We ran r2SCAN + T-matrix and Boltzmann transport on B_N in wurtzite aluminium nitride (space group #186) (defect charge -2, conc. 1E20 cm-3, temp. 300 K, relaxation-time approx., w/o free-carrier scattering) (remark: this method missed its lab check on dopants that give free carriers; the defect's scattering is probably a little low; the change in the bonds probably reaches beyond the atoms calculated) and found that its frequency below which phonons contribute 50% of κ_L is 4.4 THz and its MFP at the 50% point of the phonon thermal conductivity accumulation function is 260 nm.
We ran ωB97M-V/SMD//B3LYP-D4 on HBr-induced splitting of InCl2(H2O)-PH2 (InP model cluster) at its In–P bond under aqueous conditions (via initial addition of the incoming ligand to the metal, 1 M etchant as a preformed complex, 3 added explicit waters) (remark: this method missed its lab check; the change with temperature is unreliable; the metal has fewer neighbors than in many solids, so may react far more easily than its film; the metal may hold too few waters; ωB97M-V's barriers on metals are below measured ones) and found that its ΔG‡ at 80 °C (maximum rise in G from the reactants or any prior minimum) is 47.5 kJ/mol and its log10 of the reaction rate per bond in 1/s from the Eyring equation at 80 °C with the preassociated etchant complex at 1 M is 5.8.
We ran HISS + transition-state theory with r2SCAN prefactors on H_i in a-In-Ga-Zn-O (In:Ga:Zn = 2:1:3) (average over samples) (remark: a learned potential made the glass; the activation energy is too high, to judge by measurements) and found that its Arrhenius E_a of defect diffusivity D, charge +1, 100–400 °C is 1.39 eV.
When anatase-type TiO2 containing 1 interstitial Li and 1 Ti-site Al for every 8 formula units (most stable of the configurations tested, unstressed P222 structure, axes as in ideal anatase with a ≤ b, single-domain constant-strain values at 0 K) is calculated with LDA (remark: the same calculation in r2SCAN+rVV10 missed its lab check), the isotropic average of the static dielectric tensor is 44.4, the ε_a(0) is 50.8, the static permittivity in the b direction is 50.8 and the static dielectric constant along c is 31.6.